DFT results

- bare Si(111), with adatoms and rest atoms (2×2), surface Si atom (bonded to H and 3 Si; 1.2 Å below the adsorbate-free surface's top heavy atom) beside reacted HF (split into F (on Si) and H (on Si)), coverage 0.65 per nm²: HSE06 ΔSCF on r2SCAN+rVV10 geometries (remark: the real surface's full reconstruction is left out; other products may be lower) core-level Si 2p3/2 binding energy (from the vacuum level of the adsorbate-free surface, calibrated to one measured line) 104.13 eV, core-level Si 2p3/2 binding-energy shift (relative to the substrate's own line) 0.03 eV
- β-gallium oxide, substitutional K on the Ga site, charge -1, spin 1/2, on the Ga site with 6 O at a mean 2.00 Å, about C1 symmetry, nucleus: Ga with 4 O at 1.83 to 1.85 Å, 2.91 Å from the atom with the most spin: PBEsol on HSE06 geometries (remark: this charge is never the stable one) quadrupole coupling eQVzz/h of ⁶⁹Ga 13.8 MHz, net spin on the atom (in its Voronoi cell) -0.002 electrons
- fluorinated monoclinic HfO2(-111), with 18.3 F per nm², surface O atom (bonded to 3 Hf; 4.7 Å below the adsorbate-free surface's top heavy atom; one of 2 alike) beside intact adsorbed AlCl3, coverage 0.76 per nm²: r2SCAN+rVV10 (remark: the surface is metastable, as it has a lower form; a bond of the surface opens) shortest bond length O-Hf 2.06 Å, longest bond length O-Hf 2.09 Å
- Ruddlesden-Popper Sr4Hf3O10, (001) film at -2% biaxial strain, space group P21/c, the ideal Ruddlesden-Popper cell's axes a ≤ b: r2SCAN+rVV10 (remark: not checked against measurements; the Ruddlesden-Popper cell can't hold tilts that may lower it) lattice constant a 3.998 Å, lattice constant b 3.998 Å, lattice constant c 29.681 Å, volume per formula unit 237.19 Å³, mean bond angle at the anions that join octahedra 158.9 degrees, largest deviation of a cell angle from 90° 0.2 degrees